Calculated properties

formula, symmetry, method, remark, highest-frequency Γ mode without LO–TO splitting [cm⁻¹]
Hf3 N6 Ti2 Zr1, "P4/mmm, #123", PET-OMat-S (machine-learned potential), without LO-TO splitting, 605